{"formula": "InAl3Bi4", "sg": "I-42m", "xc": "r2SCAN", "volume per atom [Å^3/atom]": 33.7}
{"formula": "WB4", "sg": "P63/mmc", "case": "temperature: 600, bands: hse06, doping: 20", "xc": "Boltzmann transport at a constant relaxation time (r2SCAN's bands fitted to HSE06's, with spin-orbit coupling)", "constant-relaxation-time thermoelectric power for 10²⁰ electrons/cm³ at 600 K [μV/K]": -11, "electron conductivity effective mass m*c (n = 10²⁰ cm⁻³, T = 600 K) [mₑ]": 0.16, "n-type Fermi surface complexity factor Nv*K* at 10²⁰ cm⁻³ and 600 K": 14.7, "Seebeck coefficient at 600 K and a hole concentration of 10²⁰ cm⁻³ in the constant relaxation time approximation [μV/K]": -5, "conductivity effective mass at a hole concentration of 10²⁰ cm⁻³ and 600 K [mₑ]": 0.22, "complexity factor (p-type, 10²⁰ carriers/cm³, 600 K)": 12.5}
{"formula": "HfNbONS2", "sg": "P21, No. 4", "xc": "r2SCAN+rVV10", "bulk elastic modulus [GPa]": 164}
{"formula": "Ru2GeSi", "sg": "P21, No. 4", "xc": "r2SCAN", "bulk elastic modulus [GPa]": 202}